Simulation summary

DFT (PBE) run on As₆Ge₅Mn₃ (I4̄) finished: formation energy = 0.10 eV/atom
DFT (PBEsol) run on Al₆Nb₄Si₃Zn₃ (Pmm2), +1% biaxial strain in the (010) plane finished: density of states within about 0.4 eV of the Fermi level = 0.282 states/eV per atom, energy relative to the unstrained cell = 2.151 meV/atom, mean in-plane stress, positive in tension = 2.391 GPa
PBE+U run on F₃FeLi (Cmc2₁) finished: largest spin moment on one atom = 3.780 μB
DFT (r2SCAN) run on O₆TiZr₂ (P3̄m1) finished: volume = 10.4 Å³/atom
vdW-DF-cx+U run on SSe₅Zn₆ (Cm) finished: calculated band gap = 1.44 eV
DFT (PBE) run on GaScN2 (Pmc21) finished: density = 4.513 g/cm³, mean distance to the nearest neighbour = 2.003 Å, lattice constant a = 3.383 Å, lattice constant b = 5.944 Å, lattice constant c = 5.223 Å, mean distance from the Sc site to its 4 nearest neighbours = 2.105 Å
PET-OMAD-S (machine-learned potential) run on O₄TiW (Pmn2₁), +2% biaxial strain in the (001) plane, other dimensions held finished: energy relative to the unstrained cell = 13.25 meV/atom, mean in-plane stress, positive in tension = 9.437 GPa
DFT (PBEsol) run on AuCrFePt (Pmm2) finished: formation energy = -0.02 eV/atom